Simulation summary

ZrSiO₄ (zirconium orthosilicate) (I4₁/amd), lead-for-silicon substitution; DD-RSH-CAM (remark: this charge state isn't settled); nearest-neighbor Pb-O distance (charge state +4) 1.95 angstrom; distance of the Pb atom from the lattice site, charge +4 1.66 angstrom; nearest-neighbor Pb-O distance (charge state +3) 1.92 angstrom; distance of the Pb atom from the lattice site, charge +3 1.38 angstrom; nearest-neighbor Pb-O distance (charge state 0) 1.94 angstrom; distance of the Pb atom from the lattice site, charge 0 0.04 angstrom